DFT results

SrAg₅In₂ (space group Immm); r²SCAN; R(450 nm) 67 %; R(550 nm) 80 %; R(633 nm) 79 %; R(650 nm) 79 %
Mn₃Fe (space group I4/mmm); r²SCAN; R(450 nm) 55 %; R(550 nm) 56 %; R(633 nm) 57 %; R(650 nm) 58 %
Y₂In₃Si (space group Pmm2); r²SCAN; R(450 nm) 56 %; R(550 nm) 58 %; R(633 nm) 59 %; R(650 nm) 59 %
SrPd₄CuSb₂ (space group R-3m); r²SCAN; R(450 nm) 46 %; R(550 nm) 57 %; R(633 nm) 53 %; R(650 nm) 54 %
LaNiCuGaSn (space group P4/nmm); r²SCAN; R(450 nm) 44 %; R(550 nm) 45 %; R(633 nm) 51 %; R(650 nm) 53 %
BaYZn₄ (space group P6/mmm); r²SCAN; R(450 nm) 40 %; R(550 nm) 47 %; R(633 nm) 52 %; R(650 nm) 55 %
Sr₂RuAgN (space group P4/mmm); r²SCAN; R(450 nm) 50 %; R(550 nm) 48 %; R(633 nm) 51 %; R(650 nm) 52 %
Ba₂Rh₅As₄ (space group Fmmm); r²SCAN; R(450 nm) 44 %; R(550 nm) 45 %; R(633 nm) 46 %; R(650 nm) 46 %
Y2CuSi3 (space group Fmmm); r²SCAN; R(450 nm) 43 %; R(550 nm) 55 %; R(633 nm) 56 %; R(650 nm) 55 %
La₃Ir₂Cu₃ (space group Cmcm); r²SCAN; R(450 nm) 53 %; R(550 nm) 52 %; R(633 nm) 53 %; R(650 nm) 53 %
Pd₂CuIn (space group P4/mmm); r²SCAN; R(450 nm) 56 %; R(550 nm) 61 %; R(633 nm) 63 %; R(650 nm) 63 %
Ba₄YCu₃O₉ (space group Pm-3n); r²SCAN; R(450 nm) 12 %; R(550 nm) 8 %; R(633 nm) 6 %; R(650 nm) 6 %
TiNiZn₂ (space group F-43m); r²SCAN; R(450 nm) 53 %; R(550 nm) 45 %; R(633 nm) 49 %; R(650 nm) 50 %
Sr₃Ir₇Ga₂ (space group R-3m); r²SCAN; R(450 nm) 61 %; R(550 nm) 62 %; R(633 nm) 69 %; R(650 nm) 70 %
ScZrAu (space group Pnma); r²SCAN; R(450 nm) 47 %; R(550 nm) 47 %; R(633 nm) 50 %; R(650 nm) 52 %
La₃Rh₂Ga₉ (space group Immm); r²SCAN; R(450 nm) 55 %; R(550 nm) 58 %; R(633 nm) 54 %; R(650 nm) 55 %
YNiZn₄ (space group Pmma); r²SCAN; R(450 nm) 55 %; R(550 nm) 52 %; R(633 nm) 55 %; R(650 nm) 56 %
ScZn₂Al₂ (space group I4/mmm); r²SCAN; R(450 nm) 56 %; R(550 nm) 58 %; R(633 nm) 57 %; R(650 nm) 57 %
SrLa3Ge8 (space group P-4m2); r²SCAN; R(450 nm) 48 %; R(550 nm) 51 %; R(633 nm) 58 %; R(650 nm) 58 %
Sc₄GeTe₂Se (space group P2/m); r²SCAN; R(450 nm) 32 %; R(550 nm) 35 %; R(633 nm) 38 %; R(650 nm) 38 %
MnFe4Ru (space group F-43m); r²SCAN; R(450 nm) 59 %; R(550 nm) 57 %; R(633 nm) 56 %; R(650 nm) 56 %
LaIr₃B₂ (space group P6/mmm); r²SCAN; R(450 nm) 44 %; R(550 nm) 53 %; R(633 nm) 54 %; R(650 nm) 54 %
LaYIn₆ (space group P4/mmm); r²SCAN; R(450 nm) 69 %; R(550 nm) 73 %; R(633 nm) 73 %; R(650 nm) 73 %
ScMgAgSn (space group Pmmm); r²SCAN; R(450 nm) 50 %; R(550 nm) 50 %; R(633 nm) 51 %; R(650 nm) 51 %